Computed values

Within PBEsol+DMFT, FeSn5 (I4/mcm) is found to have a largest screened d-shell local moment in the paramagnetic phase of 1.541 Bohr magnetons, a maximum short-time (τ = 0) d-shell moment of 2.219 Bohr magnetons and a quasiparticle mass renormalization of 2.451.
NbO (Pm-3m) (+0.75% uniaxial strain along [111]) was studied in PBEsol+DMFT, where its largest screened d-shell local moment in the paramagnetic phase equals 0.099 Bohr magnetons, its maximum short-time (τ = 0) d-shell moment equals 1.582 Bohr magnetons and its quasiparticle mass renormalization equals 1.134.
TiMn2Fe5 (I4/mmm) (-3% biaxial strain in the (001) plane) was studied in PBEsol+DMFT, where its largest screened d-shell local moment in the paramagnetic phase equals 2.550 Bohr magnetons and its maximum short-time (τ = 0) d-shell moment equals 3.063 Bohr magnetons.
YTi2N3 (No. 139) was studied in PBEsol+DMFT, where its largest screened d-shell local moment in the paramagnetic phase equals 0.113 Bohr magnetons, its maximum short-time (τ = 0) d-shell moment equals 1.419 Bohr magnetons and its quasiparticle mass renormalization equals 1.214.
Within PBEsol+DMFT, Rb2NbCl6 (No. 225) (constrained to the Rb2NbBr6 lattice) is found to have a largest screened d-shell local moment in the paramagnetic phase of 0.924 Bohr magnetons and a maximum short-time (τ = 0) d-shell moment of 1.585 Bohr magnetons.
Within PBEsol+DMFT, Co4NiVS8 (R3m) (+1% biaxial strain in the (0001) plane) is found to have a largest screened d-shell local moment in the paramagnetic phase of 1.617 Bohr magnetons and a maximum short-time (τ = 0) d-shell moment of 1.952 Bohr magnetons.
MnTiF6 (Fm-3m) was studied in PBEsol+DMFT, where its largest screened d-shell local moment in the paramagnetic phase equals 4.893 Bohr magnetons and its maximum short-time (τ = 0) d-shell moment equals 4.904 Bohr magnetons.
V2SnPt2Te10 (No. 8) was studied in PBEsol+DMFT, where its largest screened d-shell local moment in the paramagnetic phase equals 2.160 Bohr magnetons and its maximum short-time (τ = 0) d-shell moment equals 2.642 Bohr magnetons.